[PBEsol] rhombohedral K3Au3Sb2 (R-3m, No. 166): heat of formation = -0.42 eV/atom
[optB88-vdW] rhombohedral In4Ga4Sb3AsBi4 (R3m, No. 160) (remark: doubtful: it includes the strain energy of another functional's geometry): heat of formation = 0.01 eV/atom
[PBE+D3(BJ)] PtPdTe2Se2 (Pm): unit-cell parameter a = 4.874 angstrom, unit cell dimension b = 3.912 angstrom, length of lattice vector c = 6.778 angstrom, calculated density = 9.181 g cm⁻³, ⟨dNN⟩ = 2.600 angstrom, conventional unit-cell parameter β = 90.12 deg
[PBE] monoclinic ordered Hf0.125Ti0.875Si (Pm, No. 6), neutral Si-site vacancy (V_Si) (site 1 of 8), 32-atom cell, chemical potentials of the pure elements: defect formation enthalpy ΔHf = 2.63 eV
[PBE] CoSn2 (I4/mcm), (101) surface, 10.2 Å film (remark: doubtful: it includes the strain energy of another functional's geometry): surface energy per unit area = 0.58 J m-2
[PBE] CoFe, (110)-oriented film, ~10 Å thick: D(E) averaged from about 0.2 eV below to about 0.2 eV above EF = 0.616 states/eV per atom, spin polarization near the Fermi level = -51.58 %, largest on-site spin moment = 2.851 μB
[r²SCAN] orthorhombic ordered Sn0.5Si0.5O2 (Cmmm, No. 65), N-for-O substitution (N_O) (4-fold site), x_N = 12.5%: cell spin magnetic moment = 1 μB
[LDA] Sb4Se3SI4 (Pm) (remark: doubtful: it includes the strain energy of another functional's geometry): heat of formation = -0.64 eV/atom